DFT results

| Formula | Space group | Functional | Remark | Result |
|---|---|---|---|---|
| PtAu2Bi4 | Cmmm | r2SCAN+rVV10 | - | plasma frequency 4.91 eV; Fermi-surface rms average of vF 7.64 ×10⁵ m/s; ρ0λ product 16.7 ×10⁻¹⁶ Ω m²; minimum plasma frequency 3.96 eV; maximum plasma energy ħω_p 5.59 eV; ρ × λ (best axis) 13.3 ×10⁻¹⁶ Ω m² |
| Nb₂InS₄ | Imm2 | r2SCAN | metallic, and in good metals electrons carry most of the heat | ratio of bulk modulus to shear modulus 1.77; speed of sound (longitudinal) 4.35 km/s; shear wave velocity 2.47 km/s; Debye velocity 2.75 km/s; ΘD 291 K; lower limit of lattice thermal conductivity 0.65 W/(m·K) |
| Mo₆AgSe₄S₄ | P1 | r2SCAN | - | EFG Vzz (Ag) 6.34 ×10²¹ V/m²; asymmetry parameter η of the Ag EFG tensor 0.69 |
| wurtz-stannite SnCdAg₂S₄ | - | r2SCAN+rVV10 | - | EFG Vzz (Ag) -3.40 ×10²¹ V/m²; asymmetry parameter η of the Ag EFG tensor 0.83; EFG Vzz (Cd) 2.00 ×10²¹ V/m²; asymmetry parameter η of the Cd EFG tensor 0.19; EFG Vzz (Sn) 1.20 ×10²¹ V/m²; asymmetry parameter η of the Sn EFG tensor 0.28 |